DFT results

- CrCoRuAl [F-43m]: r²SCAN calculated bandgap 0.17 eV
- ordered W0.5Mo0.5Pt2 [P4/mmm]: r²SCAN calculated bandgap 0.00 eV